According to r2SCAN, ordered Mg₀.₅Zn₀.₅ (Cmmm) has an avg. Bader vol. (Mg) of 6.6 Å³ and an avg. Bader vol. (Zn) of 28.3 Å³.